Simulation summary

[PET-OMat-S (machine-learned potential)] tetragonal NaGaTe2 [I4/mcm] (remark: without LO-TO splitting): highest-frequency Γ mode without LO–TO splitting = 219 cm^-1
[MACE-MPA-0 (machine-learned potential)] Mn2Co3Ni3 [P-4m2] (remark: without LO-TO splitting): highest-frequency Γ mode without LO–TO splitting = 256 cm^-1